Calculated properties

PBEsol predicts that Ca₃Bi₃As₂PSe₂S in P1 (remark: doubtful) has a direction-averaged optical dielectric constant of 14.48 and a mean long-wavelength refractive index of 3.805.
r²SCAN+rVV10 gives the (112̄0) Ni₂AgIn₂ surface in P3̄m1 (d_slab = 8.6 Å) (remark: doubtful) a density of states within about 0.2 eV of the Fermi energy of 0.593 states/eV per atom.
r2SCAN predicts that SrRuO3 in Imma has a n(589 nm) of 1.994, a n(193 nm) of 1.770 and an optical constant k at λ = 193 nm of 1.108.
HSE06 predicts that the (001) BaTiO₃ surface in C2/m (d_slab = 12.1 Å) has a computed smallest direct gap of 5.205 eV. When bulk BaTiO3 (P4mm) is measured, the smallest direct gap is 3.05 eV (298 K, optical absorption).